We ran r2SCAN+U+V (U and V by linear response) on Co1 F6 W1 (R-3) (element: W) and found that its highest r2SCAN+U+V on-site magnetic moment is 2.67 μB.
We ran r2SCAN+U+V (U and V by linear response) on cubanite (CuFe2S3) (element: Fe) and found that its highest r2SCAN+U+V on-site magnetic moment is 3.63 μB.